Simulation summary

- η-carbide-type Ti3Cu3O: PBEsol N(E) within ~0.4 eV of E_F 0.886 states/eV per atom